[r²SCAN] MoRu2Be20 (space group Fd-3m): heat of formation = -0.06 eV/atom
[r²SCAN] Er11Au3 (space group P21/m) (remark: 4f moments left out; the magnetic order is undecided): magnetization M = 0.10 μ_B/atom
[r²SCAN] VCr2B2C (space group Cmmm): atomic volume = 8.6 A^3/atom
[r²SCAN] MgMnGa (space group Imma): heat of formation = -0.18 eV/atom
[r²SCAN] NpCo2 (space group R3m): G = 41 GPa, elastic modulus = 109 GPa
[HSE06] TlMn3O6 (space group C2/m): theoretical Eg (direct) = 1.94 eV
[r2SCANh] monoclinic nickel diphosphide (space group C2/c): magnetization M = 0.00 μ_B/atom
[PBEsol] BaSiH2 (space group Pnma): magnetization M = 0.00 μ_B/atom
[r²SCAN] CaTiVO5 (space group Pmn21): theoretical Eg (direct) = 1.68 eV
[r²SCAN] TbAu4Cd3 (space group Im-3m) (remark: 4f moments left out): magnetization M = 0.00 μ_B/atom
[r2SCAN+U] lithium iron orthosilicate (Li2FeSiO4) (space group P-42c): maximum magnetic moment on an individual atom = 3.45 μ_B, saturation magnetisation μ_0M_s = 0.00 T, energetic preference for ferromagnetism over the lowest-lying alternative ordering = -23 meV per magnetic atom
[r2SCAN+rVV10] TiRuAs (space group Ima2): maximum magnetic moment on an individual atom = 0.47 μ_B, saturation magnetisation μ_0M_s = 0.08 T, unsigned degree of spin polarisation at EF = 2 %, energetic preference for ferromagnetism over the lowest-lying alternative ordering = 5 meV per magnetic atom
[r2SCAN+D4] BiCdO2I (space group Cmcm): magnetization M = 0.00 μ_B/atom
[rev-vdW-DF2] TlSO3F (space group P-1): D_calc = 5.11 g/cm³
[r²SCAN] TiVCo4Ge2 (space group P4/mmm): magnetization M = 0.62 μ_B/atom
[r²SCAN] V2OsBe (space group Ama2): atomic volume = 12.2 A^3/atom